Calculated properties

DFT-r2SCAN run on OsTb3 (Pnma) finished: real part of the dielectric constant at a wavelength of 633 nm = 3.7, imaginary permittivity ε″ at 633 nm = 21
DFT-r2SCAN run on Ga5Ag3Sr2 (Ibam) finished: Ag 4d electron count per atom (filled states) = 9.7, occupied Ag 4d band center relative to the Fermi level = -5.28 eV, Ga 4s electron count per atom (filled states) = 1.3, occupied Ga 4s band center relative to the Fermi level = -6.21 eV, Ga 4p electron count per atom (filled states) = 2.5, occupied Ga 4p band center relative to the Fermi level = -2.64 eV
DFT-r2SCAN run on B6C (R-3m) finished: bulk/shear modulus ratio = 1.30, longitudinal sound velocity v_L = 13.8 km s⁻¹, transverse speed of sound = 8.50 km s⁻¹, v_m = 9.38 km s⁻¹, Debye temperature (Θ_D) = 1411 K, κ_L,min = 4.4 W/(m K)
r2SCAN+rVV10 run on AgKSe (P6_3/mmc) finished: K 3p electron count per atom (filled states) = 6.0, centre of gravity of the occupied K 3p states with respect to the top of the valence band = -14.13 eV, Ag 4d electron count per atom (filled states) = 9.8, centre of gravity of the occupied Ag 4d states with respect to the top of the valence band = -4.13 eV, Se 4p electron count per atom (filled states) = 5.1, centre of gravity of the occupied Se 4p states with respect to the top of the valence band = -2.51 eV